First-principles data

* yttrium scandate (YScO<sub>3</sub>) (P6<sub>3</sub>cm, no. 185): r²SCAN shear elastic modulus 76 GPa, Young modulus 197 GPa
* AlMgPO (Cmc2<sub>1</sub>, no. 36): r2SCAN+rVV10 crystal density 2.41 g/cm^3, decomposition energy ΔE<sub>d</sub> (compound minus competing phases) 126 meV/atom, E<sub>coh</sub> 4.74 eV/atom
* ReFeF<sub>7</sub> (P-1, no. 2): PET-OMat, harmonic, on a structure that the potential relaxed and DFT didn't minimum optical mode frequency at Γ from a machine-learning force field (MLFF, imaginary modes negative) 8 1/cm, highest Γ-point phonon frequency without LO-TO splitting (machine-learning potential) 707 1/cm, MLIP-predicted frequency of the softest cell-doubling mode (negative for an unstable mode) -1 1/cm, highest phonon wavenumber calculated with a machine-learning force field 712 1/cm
* TaCoZn<sub>3</sub>N<sub>4</sub> (Cmm2, no. 35): r²SCAN calculated minimum vertical gap between the valence and conduction bands 1.12 eV
* AlRuO4 (I41md): r2SCAN+U ΔH<sub>f</sub> -1.95 eV/atom
* PbAu2O5 (C2/c): r2SCAN+rVV10 ΔH<sub>f</sub> -0.41 eV/atom
* GaFeGe<sub>2</sub> (Cmcm, no. 63): r²SCAN V/N 18.5 A^3/atom
* Ba5TeS4 (I4/m): r2SCAN+rVV10 crystal density 4.50 g/cm^3, decomposition energy ΔE<sub>d</sub> (compound minus competing phases) 38 meV/atom, E<sub>coh</sub> 4.92 eV/atom